{"formula": "BaBe2P2", "sg": "I4/mmm", "xc": "DFT (LDA)", "remark": "doubtful: the gap is so narrow that the bands may be crossed or inverted", "computed direct gap Eg,dir [eV]": 0.179}
{"formula": "Pd2P", "sg": "Fm-3m", "xc": "DFT-HSE06", "cell volume per atom [Å^3/atom]": 15}
{"formula": "Cd3HgZn2Te6", "sg": "Cm", "case": "+1% biaxial strain in the (100) plane", "xc": "DFT-r2SCAN", "remark": "without LO-TO splitting", "highest-frequency Γ mode without LO–TO splitting [cm⁻¹]": 173}
{"formula": "AcCuSeO6", "sg": "P312", "xc": "DFT-PBEsol", "electron band mass [m_e]": 1.26}
{"formula": "Sc3C2", "sg": "P-3m1", "xc": "r2SCAN+rVV10", "cell volume per atom [Å^3/atom]": 16}
{"formula": "ScAgS2", "sg": "P3m1", "xc": "PET-OMat-S (machine-learned potential)", "bulk modulus B0 [GPa]": 68}
{"formula": "VCr7", "sg": "I4/mmm", "xc": "DFT-PBEsol", "cell volume per atom [Å^3/atom]": 11}
{"formula": "Ba2Al3GaO8", "sg": "P1", "xc": "MACE-MPA-0 (machine-learned potential)", "formation energy [eV atom⁻¹]": -3.0}
{"formula": "Ti3Nb3Ir2", "sg": "Pmm2", "xc": "DFT-r2SCAN", "cell volume per atom [Å^3/atom]": 16}
{"formula": "SrCaMg4Zn2Sn2", "sg": "Amm2", "xc": "DFT-PBEsol", "density of electronic states g(E) within roughly 0.2 eV on either side of the Fermi level [states/eV per atom]": 0.394, "Hill shear modulus [GPa]": 25.95, "E_Hill [GPa]": 64.87, "Voigt-Reuss-Hill Poisson ratio ν_VRH": 0.250, "polycrystalline longitudinal sound velocity [km/s]": 4.404, "transverse acoustic velocity vT in polycrystalline form [km/s]": 2.542}
{"formula": "LaPtAs", "sg": "I41md", "case": "ε_biax = -1.5% in the (110) plane", "xc": "HSE03", "cell volume per atom [Å^3/atom]": 22}
{"formula": "Zr2VAl3", "sg": "R-3m", "case": "+1.2% uniaxial strain along [0001]", "xc": "HSE12s", "density of electronic states g(E) within roughly 0.2 eV on either side of the Fermi level [states/eV per atom]": 0.415, "near-EF spin polarization [%]": 23.02, "maximum site-projected spin moment [μ_B]": 2.297, "strain energy Es [meV/atom]": 1.731, "tension-positive uniaxial stress [GPa]": 2.434}
{"formula": "MoCoRh5Ge", "sg": "Pmmm", "xc": "DFT-HSE06", "cell volume per atom [Å^3/atom]": 13}
{"formula": "Ta8ZrNb3", "sg": "C2/m", "xc": "DFT-PBEsol", "polycrystalline longitudinal sound velocity [km/s]": 4.262, "transverse acoustic velocity vT in polycrystalline form [km/s]": 1.920, "Debye temperature derived from elastic moduli [K]": 246.2}
{"formula": "CsSrH2F", "sg": "P4/mmm", "xc": "DFT-PBEsol", "computed band gap [eV]": 2.5}
{"formula": "δ-WN", "sg": "P-6m2", "case": "+5.4% shear strain between [1-100] and [11-20]", "xc": "r2SCAN+rVV10", "density of electronic states g(E) within roughly 0.2 eV on either side of the Fermi level [states/eV per atom]": 0.509, "mean magnitude of the group velocity on the Fermi surface [10⁵ m/s]": 7.130, "strain energy Es [meV/atom]": 23.31, "shearing stress (τ) [GPa]": 13.05}
{"formula": "Pd7In", "sg": "I4/mmm", "xc": "DFT-HSE06", "lowest zone-centre optic mode frequency (negative when imaginary) [cm⁻¹]": 91.40}
{"formula": "TiRh2Li", "sg": "P4/mmm", "case": "in the unit cell of TiRh2Zn", "xc": "DFT-r2SCAN", "computed band gap [eV]": 0.0}
{"formula": "CoAgTe4", "sg": "P2/m", "case": "under 0.5 GPa pressure", "xc": "HISS", "density of electronic states g(E) within roughly 0.2 eV on either side of the Fermi level [states/eV per atom]": 0.255}
{"formula": "Sc3Co6ZnIn2", "sg": "C2/m", "xc": "DFT-r2SCAN", "density of electronic states g(E) within roughly 0.4 eV on either side of the Fermi level [states/eV per atom]": 0.599}
{"formula": "Sn2Mn2S3Te", "sg": "Pm", "xc": "DFT-r2SCAN", "remark": "doubtful", "electron band mass [m_e]": 0.73}
{"formula": "In4AlP3Sb2", "sg": "Imm2", "xc": "DFT-r2SCAN", "computed direct gap Eg,dir [eV]": 0.445}
{"formula": "Cu2TiF6", "sg": "P-31m", "xc": "DFT-HSE06", "computed band gap [eV]": 2.6}
{"formula": "MgCu2SiSe4", "sg": "I-42m", "xc": "BEEF-vdW", "computed band gap [eV]": 0.7}